compound & space group & case & theory & remark & result \\
\hline
α-Al2O3 & R-3c & F on O's site next to a vacancy of O, net spin 0 μB at charge +3 and 1 μB at charge +2, in a metastable form at charge +3 & DFT (r2SCAN) & the pair isn't bound at some charges; such values missed their lab check & full width at half maximum of the emission band at 0 K for electron capture at charge +3 0.75 eV \\
C & Fd-3m & Na on C's site, net spin 0 μB at charge +1 and 1 μB at charge 0, in a metastable form at charge 0 & DD-r2SCAN & the spin is unsure; may be a broken-symmetry spin state; such values missed their lab check & full width at half maximum of the emission band at 0 K for electron capture at charge +1 0.10 eV; emission FWHM at 0 K for hole capture in charge state 0 0.22 eV \\
zinc-blende gallium(III) phosphide & - & As(Ga), overall spin moment 0 μB when the defect charge is +2, 1 μB when it is +1 & DD-r2SCAN & the same atoms are lower as another defect; such values missed their lab check & full width at half maximum of the emission band at 0 K for electron capture at charge +2 0.21 eV; emission FWHM at 0 K for hole capture in charge state +1 0.20 eV \\
wurtzite gallium(III) nitride & - & V(N)-Mn(Ga) pair, total spin moment of 4 μB in the +1 charge state and 5 μB in the 0 charge state, with a metastable structure in the +1 charge state & hybrid DFT (HSE06) & such values missed their lab check & full width at half maximum of the emission band at 0 K for electron capture at charge +1 0.44 eV \\
wurtzite zinc(II) oxide & - & V(Zn)-Ag(Zn) pair, overall spin moment 1 μB when the defect charge is 0, 0 μB when it is -1 & DD-r2SCAN & a lower electronic state was found; such values missed their lab check & full width at half maximum of the emission band at 0 K for electron capture at charge 0 0.46 eV \\
β-gallia & - & Au(Ga), Ga sublattice position coordinated by 6 O atoms, mean separation 2.00 Å, total spin magnetization 0 μB (charge state 0), 1 μB (charge state -1) & DD-r2SCAN & the host also self-traps holes; such values missed their lab check & emission FWHM at 0 K for hole capture in charge state -1 0.57 eV \\
c-indium sesquioxide & - & Ag(In), In site surrounded by 6 O atoms averaging 2.18 Å away, m_tot(q = +1) = 1 μB, m_tot(q = 0) = 0 μB, q = 0 not in its ground-state configuration & hybrid DFT (HSE06) & a lower electronic state was found; such values missed their lab check & full width at half maximum of the emission band at 0 K for electron capture at charge +1 0.48 eV \\
fluorite calcium fluoride & - & O(F), overall spin moment 1 μB when the defect charge is 0, 0 μB when it is -1 & DFT (r2SCAN) & such values missed their lab check & full width at half maximum of the emission band at 0 K for electron capture at charge 0 0.68 eV \\
rutile titania & P42/mnm, #136 & Pd(Ti), overall spin moment 0 μB when the defect charge is 0, 1 μB when it is -1 & hybrid DFT (HSE06) & depends on the cell's size; the host also self-traps holes; such values missed their lab check & emission FWHM at 0 K for hole capture in charge state -1 0.55 eV \\
alpha-quartz GeO2 & P3121 & Hf on Ge's site, net spin 1 μB at charge +1 and 0 μB at charge 0 & DD-r2SCAN & such values missed their lab check & full width at half maximum of the emission band at 0 K for electron capture at charge +1 0.60 eV \\
cubic yttrium(III) oxide & - & Al(Y), Y sublattice position coordinated by 6 O atoms, mean separation 2.28 Å, total spin magnetization 2 μB (charge state +2), 1 μB (charge state +1) & DD-r2SCAN & such values missed their lab check & full width at half maximum of the emission band at 0 K for electron capture at charge +2 0.57 eV \\
baddeleyite-type hafnium dioxide & - & In(Hf)-F(O) pair, O sublattice position coordinated by 3 Hf atoms, mean separation 2.08 Å, total spin magnetization 1 μB (charge state -1), 0 μB (charge state -2) & HISS & one charge is never the lowest (negative U); it has rearranged away from the named sites; one vibration describes it poorly; the host also self-traps holes; such values missed their lab check & emission FWHM at 0 K for hole capture in charge state -2 0.46 eV \\
zinc-blende ZnSe & F-43m & Cr on Zn's site, net spin 3 μB at charge +1 and 4 μB at charge 0 & DD-r2SCAN & such values missed their lab check & full width at half maximum of the emission band at 0 K for electron capture at charge +1 0.19 eV; emission FWHM at 0 K for hole capture in charge state 0 0.18 eV \\
InGaZnO4 (IGZO) & P2/m, #10 & V(Ga)-Al(Zn) pair, ordered-cation model, N↑ − N↓ equivalent to 1 μB at q = -1 and 0 μB at q = -2 & DFT (r2SCAN) & one charge is never the lowest (negative U); the same atoms are lower as another defect; such values missed their lab check & full width at half maximum of the emission band at 0 K for electron capture at charge -1 0.38 eV \\
β-silicon nitride & P63/m, #176 & V(N)-C(Si) pair, N site surrounded by 3 Si atoms averaging 1.74 Å away, m_tot(q = -2) = 1 μB, m_tot(q = -3) = 0 μB, q = -2 not in its ground-state configuration & DFT (r2SCAN) & it has rearranged away from the named sites; the same atoms are lower as another defect; such values missed their lab check & full width at half maximum of the emission band at 0 K for electron capture at charge -2 0.52 eV; emission FWHM at 0 K for hole capture in charge state -3 0.64 eV \\
m-zirconium oxide & - & Zr(i), overall spin moment 0 μB when the defect charge is +4, 1 μB when it is +3 & hybrid DFT (HSE06) & an unsure charge correction; such values missed their lab check & full width at half maximum of the emission band at 0 K for electron capture at charge +4 0.52 eV \\
diamond cubic silicon & Fd-3m, #227 & O(i)-Te(Si) pair, overall spin moment 0 μB when the defect charge is +2, 1 μB when it is +1 & DFT (r2SCAN) & such values missed their lab check & full width at half maximum of the emission band at 0 K for electron capture at charge +2 0.05 eV; emission FWHM at 0 K for hole capture in charge state +1 0.06 eV \\
cubic boron arsenide & - & Bi(B), overall spin moment 1 μB when the defect charge is +1, 0 μB when it is 0 & HISS & such values missed their lab check & emission FWHM at 0 K for hole capture in charge state 0 0.13 eV \\
alpha-quartz silicon dioxide & - & V(O)-V(O) pair, total spin moment of 0 μB in the 0 charge state and 1 μB in the -1 charge state, with a metastable structure in the 0 charge state & hybrid DFT (HSE06) & such values missed their lab check & emission FWHM at 0 K for hole capture in charge state -1 0.59 eV \\
4H-silicon carbide & - & O(i)-C(i) pair, overall spin moment 0 μB when the defect charge is +2, 1 μB when it is +1 & HISS & such values missed their lab check & full width at half maximum of the emission band at 0 K for electron capture at charge +2 0.47 eV; emission FWHM at 0 K for hole capture in charge state +1 0.48 eV \\
zinc-blende CdTe & F-43m & Re on Cd's site, net spin 0 μB at charge +1 and 1 μB at charge 0, in a metastable form at charge 0 & DFT (r2SCAN) & a lower electronic state was found; such values missed their lab check & emission FWHM at 0 K for hole capture in charge state 0 0.11 eV \\
2H-aluminum nitride & - & V(N)-Si(Al) pair, overall spin moment 0 μB when the defect charge is +2, 1 μB when it is +1 & DD-r2SCAN & the pair isn't bound at some charges; such values missed their lab check & full width at half maximum of the emission band at 0 K for electron capture at charge +2 0.54 eV; emission FWHM at 0 K for hole capture in charge state +1 0.52 eV \\
2H-tungsten disulphide & P63/mmc, #194 & Cl(S), overall spin moment 0 μB when the defect charge is +1, 1 μB when it is 0 & HISS & such values missed their lab check & emission FWHM at 0 K for hole capture in charge state 0 0.23 eV \\
MgO (magnesia) & Fm-3m, #225 & Pd(Mg), overall spin moment 1 μB when the defect charge is +1, 2 μB when it is 0 & DFT (r2SCAN) & such values missed their lab check & full width at half maximum of the emission band at 0 K for electron capture at charge +1 0.79 eV \\